First-principles data

r2SCAN+rVV10 predicts that GaN:P (wurtzite, 8.33% of anion sites substituted) (monodomain state, Ga48P4N44 cell at its equilibrium lattice parameters) has a frozen-ion piezoelectric constant e33 of -0.86 C/m², an ionic contribution to the piezoelectric coefficient e33 of 1.57 C/m² and a clamped-ion component C33 of the elastic tensor of 435 GPa.
transition-state theory on r2SCAN+rVV10 predicts that the etch step (*Si)2(*SiH)Si• + CH3Cl(g) → (*Si)2(*SiH)SiCl + CH3(g) (the dangling bond taking Cl from CH3Cl) on H-terminated Si(100)-(2×1) (one H per dimer atom) (cell area 1.18 nm²) (remark: this method missed its lab check on barriers; semilocal DFT tends to lower or remove radicals' barriers) has a log10 of the reaction rate per free site in s⁻¹ from the gas phase at 1 Torr and 25 °C of 2.6, a log10 of the reaction rate per free site in s⁻¹ from the gas phase at 1 Torr and 250 °C of 3.1, a log10 of the reaction rate per free site in s⁻¹ from the gas phase at 1 Torr and 600 °C of 3.6, a log10 k (k in s⁻¹, reaction from the adsorbed state, 25 °C) of 8.5, a log10 k (k in s⁻¹, reaction from the adsorbed state, 250 °C) of 10.2 and a log10 k (k in s⁻¹, reaction from the adsorbed state, 600 °C) of 11.2.
rev-vdW-DF2 gives the band of the Hf-O stretch of OH bonded to Hf and Zr (one mode per cell) at the reacting site after the step O-H* + ZrCl4 → O-ZrCl3* + HCl on hydroxylated monoclinic HfO2(-111), with 2.3 terminal OH and 2.3 bridging OH per nm² (1.3 nm² cell) (remark: the product may have lower forms) an average length of the bonds undergoing the stretching vibration of 2.157 Å.
rev-vdW-DF2 gives SiH3SiH2/Si-terminated NbSi2(10-12) with an Cl precoverage of 9.1 nm⁻² (supercell area of 1.53 nm²) (remark: the surface itself rearranges; the layer rearranges into a higher form than its reference, and a lower one may exist; an adsorbed state may be short-lived; the layer has a lower arrangement that the search missed; the search may have missed a lower arrangement of the layer; may include a further rebuilding of the surface) a shortest bond from adsorbate Si to surface Si of 2.47 Å, a closest Si(ads)–Nb(surf) contact of 2.68 Å, a closest H(ads)–Nb(surf) contact of 1.89 Å, a maximum Si-H bond length within the adsorbate of 1.75 Å and a silicon–silicon bond length in the adsorbate of 2.36 Å.
HSE06-D3(BJ)//r2SCAN+rVV10 gives the reaction Ge-O-H* + TiCl4 → Ge-O-TiCl3* + HCl (next cycle's ligand exchange; following O-H* + GeCl4 → O-GeCl3* + HCl and then O-GeCl3* + H2O → O-GeCl2(OH)* + HCl and then O-GeCl2(OH)* + H2O → O-GeCl(OH)2* + HCl and then O-GeCl(OH)2* + H2O → O-Ge(OH)3* + HCl; the grafted Ge is bonded to one O of the surface) on hydroxylated α-cristobalite SiO2(101) (single silanols, 4.9 OH/nm²) (cell area 1.63 nm²) (remark: r2SCAN+rVV10 missed its lab check on barriers) an E(TS) − E(adsorbed reactants) of 0.80 eV, a barrier height measured from the separated reactants of -0.06 eV, a reverse energy barrier from the product state before desorption of 0.81 eV and an overall barrier for reaction and desorption, taken as the largest uphill energy difference from any earlier to any later state of 0.80 eV.
PBEsol on r2SCAN geometries gives the Mg interstitial in AlTi2N (space group #194) (remark: not checked against measurements; it pushes an atom of Al off its site) a heat of solution of Mg from bulk magnesium of 3.33 eV.
binary-encounter-Bethe (BEB) theory on G0W0 levels//ωB97X-D3(BJ) gives gaseous Fe(chd)(CO)2 (name: dicarbonyl(1,3-cyclohexadiene)iron) (remark: not checked against measurements; a ground state's spin is unsure) a total electron ionization (EI) cross-section maximum of 25.7 Å² and a position of the maximum in the electron ionisation cross-section of 84 eV.
r2SCAN+rVV10 gives the band of the symmetric Ru-C stretch of CH2 bonded to C and three Ru (mixed with the skeletal bend at Ru bonded to C and 9 Ru; one mode per cell) at the reacting site before the step ZnEt* → Zn* + Et* (earlier: ZnEt2 dissociates at its bond to Et) on adsorbate-free Ru(0001) (1.0 nm² surface cell) (remark: not checked against measurements) an integrated IR absorption intensity per cell, polarised along the surface normal of 0.1 km/mol.